## Mg16O15N (space group Im-3m)
HSE06 results
calculated maximum gap around the Fermi energy: 4.488 eV
calculated HOMO-LUMO gap: 0.927 eV
maximum local spin moment: 0.525 Bohr magnetons

## barium lead titanium oxide (BaPbTi<sub>2</sub>O<sub>6</sub>) (space group #107), F atom occupying an O lattice site (FO) (next to 2 Ti), site fraction 1/24
r²SCAN results
calculated maximum gap around the Fermi energy: 2.346 eV
calculated HOMO-LUMO gap: 0.000 eV

## Mg<sub>4</sub>SeTe<sub>3</sub> (space group #115)
PBEsol results
calculated maximum gap around the Fermi energy: 2.118 eV
calculated HOMO-LUMO gap: 2.118 eV

## magnesium zinc oxide (Mg<sub>5</sub>ZnO<sub>6</sub>) (space group #187)
HSE06@PBE results
calculated maximum gap around the Fermi energy: 4.475 eV
calculated HOMO-LUMO gap: 4.475 eV